{"compound": "ordered W0.8Mo0.2Si2", "space_group": "C2/m, monoclinic", "method": "MACE-MPA-0 (machine-learned potential)", "VRH shear modulus G [GPa]": 196.4, "modulus of elasticity (Hill average) [GPa]": 483.2, "ν_H": 0.230, "longitudinal sound speed in the polycrystalline material [km/s]": 7.842, "transverse wave speed c_T in a polycrystalline solid [km/s]": 4.644, "θ_D^el [K]": 642.9}
{"compound": "Ba3HfTi2O9", "space_group": "Amm2, orthorhombic", "method": "GGA-PBEsol", "VRH shear modulus G [GPa]": 90.59, "modulus of elasticity (Hill average) [GPa]": 223.4, "ν_H": 0.233}
{"compound": "AgAu5Sn4Sb4", "space_group": "P-1, triclinic", "method": "PET-MAD-S 1.6 (machine-learned potential)", "VRH shear modulus G [GPa]": 21.00, "modulus of elasticity (Hill average) [GPa]": 57.21, "highest Γ-point phonon frequency of the simulation cell [cm^-1]": 157.4, "ν_H": 0.362, "longitudinal sound speed in the polycrystalline material [km/s]": 3.128, "transverse wave speed c_T in a polycrystalline solid [km/s]": 1.453}
{"compound": "RhNiAl2", "space_group": "Fm-3m, cubic", "method": "PET-OMat-S (machine-learned potential)", "VRH shear modulus G [GPa]": 38.49, "modulus of elasticity (Hill average) [GPa]": 107.4, "second-order elastic constant C11 [GPa]": 177.8, "second-order elastic constant C12 [GPa]": 167.0, "second-order elastic constant C44 [GPa]": 103.7, "ν_H": 0.395}